According to PBE, Pb₄SnSeTe₃S (Imm2) (remark: doubtful: the cell and its end members may not have kept one structure) has an enthalpy of mixing ΔH_mix from the Imm2 end members Pb₄SnSeTe₄ and Pb₄SnSeS₄ of 20.13 meV per atom. According to RPBE, Cu₂AsBr (P3m1) has a D(E) averaged from about 0.2 eV below to about 0.2 eV above EF of 0.325 states/eV per atom and a mean magnitude of the group velocity on the Fermi surface of 5.341 10⁵ m/s. According to LAK, Ta3WGe4Si4 (Cm) has a D(E) averaged from about 0.4 eV below to about 0.4 eV above EF of 0.225 states/eV per atom. According to r2SCAN, a thin film exposing the (101̄0) face of Ag₃In (~8 Å thick) has a work function Φ of 4.22 eV.